Simulation summary

Q: What does PBEsol give for hexagonal Ti2AlN (#194)?
A: The unit-cell edge length a is 2.965 angstrom, the cell length c is 13.53 angstrom, the density is 4.409 g/cm³ and the mean distance to the closest neighbouring atom is 2.250 angstrom.
Measurements on it find a = 2.991 Å (hexagonal H phase) and a density of 4.29 g/cm³ (hexagonal H phase, calculated from lattice parameters).

Q: What does PBEsol give for ScInN2 (R-3m) (-2.4% biaxial strain in the (10-10) plane)?
A: The Hill shear modulus is 124.8 GPa, the Young's modulus E in the Hill approximation is 315.9 GPa, the strain-induced change in total energy is 18.67 meV/atom, the direction-averaged in-plane stress σip (positive for tension) is -10.89 GPa and the Voigt-Reuss-Hill Poisson ratio ν_VRH is 0.266.

Q: What does rev-vdW-DF2 give for rhombohedral C (#166) (-3% isotropic strain within the (0001) plane)?
A: The strain-induced change in total energy is 67.86 meV/atom and the direction-averaged in-plane stress σip (positive for tension) is -42.41 GPa.

Q: What does PBEsol give for half-Heusler TiCoSb (#216) (+2.4% isotropic strain within the (001) plane)?
A: The polarization-averaged long-wavelength refractive index is 4.525.